First-principles data

PBEsol on HSE06 geometries predicts that Ga-site Ca next to N-site F in wurtzite GaN (charge 0, spin 1/2, about C1 symmetry, nucleus: Ca with 1 F at 2.18 Å and 3 N at 2.21 to 2.24 Å, part of the defect, 3.12 Å from the atom with the most spin) (remark: this charge is never the stable one; the isotropic part lacks core polarization) has an a<sub>iso</sub> for calcium-43 of -21.7 MHz and an anisotropic ⁴³Ca hyperfine constant b (A∥ = a + 2b) of -2.83 MHz.
PBEsol on r²SCAN geometries predicts that Hf-site vanadium in cubic hafnium nitride HfN (space group Fm-3m) (remark: not checked against measurements) has a V impurity formation energy, referenced to bulk V and bulk Hf of 1.78 eV.
r²SCAN ΔSCF on r²SCAN+rVV10 geometries gives a surface Ti atom (bonded to 8 Si, and to O of the adsorbate; 0.1 Å above the adsorbate-free surface's top heavy atom) beside reacted W(CO)6 (split into C6O5W (on Si and Ti) and O (on Si and Ti)) on bare C54-TiSi2(001) (coverage 0.64 per nm²) (remark: its lab check passed, but had no case like this; the thin slab distorts; the surface is metastable, as it has a lower form; its calibration, in a metal, may not carry over; other products may be lower) a binding energy of the Ti 2p3/2 photoemission line (zero at the Fermi level, calibrated using one measured line) of 453.95 eV.
r²SCAN + T-matrix and Boltzmann transport gives In-site Ce in rhombohedral zinc indium gallium oxide ZnInGaO<sub>4</sub> (space group R3m) (ordered model, charge +1, no free-carrier scattering, 1e20 defects/cm³, averaged over directions) (remark: this method missed its lab check on dopants that give free carriers; the real, disordered material conducts heat much less well) a κ<sub>L</sub> (300 K, defect mass perturbation only) of 23.7 W m-1 K-1.